Computed values

Calculations on the H_i–F_O center in ferroelectric orthorhombic hafnium(IV) oxide (charge -2, at a 3-fold site of O, C1 symmetry, atom: the defect's F, with 1 H, 3 Hf and 5 O as neighbours) with r2SCAN yield an on-site force constant along the stiffest axis (all other atoms fixed) of 11.9 eV/Å², a middle eigenvalue of the on-site force-constant matrix with all other atoms held fixed of 8.66 eV/Å² and an on-site force constant along the softest direction (all other atoms fixed) of 5.30 eV/Å².